{"compound": "reaction Ru(chd)(CO)2* → Ru(CO)2* + chd* on Ru(10-11)", "system": "chd: 1,3-cyclohexadiene", "method": "harmonic transition-state theory on rev-vdW-DF2", "remark": "this method missed its lab check on barriers; only an estimate, as no saddle converged", "log₁₀ of the forward rate constant kf (s⁻¹) at 200 °C": 6.4, "log₁₀ of the forward rate constant kf (s⁻¹) at 300 °C": 7.7, "log₁₀ of the forward rate constant kf (s⁻¹) at 400 °C": 8.6, "log10(k_rev/s⁻¹) at 300 °C, per site at unit coverages": 2.7}